Calculated properties

crystal; space group; case; functional; ⟨m_e*⟩ (G₀W₀) [m₀]
V₂CaO₆; No. 31; start: r²SCAN, carriers: electrons; G₀W₀@r²SCAN, with spin-orbit coupling where it matters, averaged at 300 K, over all directions; 1.26
MoYB₄; No. 55; start: r²SCAN, carriers: electrons; G₀W₀@r²SCAN, with spin-orbit coupling where it matters, averaged at 300 K, over all directions; 0.51
W₂RuTe₄; No. 2; start: r²SCAN, carriers: electrons; G₀W₀@r²SCAN, with spin-orbit coupling where it matters, averaged at 300 K, over all directions; 0.87
orthorhombic PdSe₂; -; start: HSE06, carriers: electrons; G₀W₀@HSE06, with spin-orbit coupling where it matters, averaged at 300 K, over all directions; 0.40
Ni3Zr4S8; P3m1; start: r²SCAN, carriers: electrons; G₀W₀@r²SCAN, with spin-orbit coupling where it matters, averaged at 300 K, over all directions; 1.08
1T-PtS₂; No. 164; -; G₀W₀@r²SCAN, with spin-orbit coupling where it matters, averaged at 300 K, over all directions; 0.40